{"formula": "CoAgCu2", "sg": "P4/mmm", "case": "at p = 5 GPa", "xc": "PBEsol", "magnetic moment [μB per atom]": 0.41}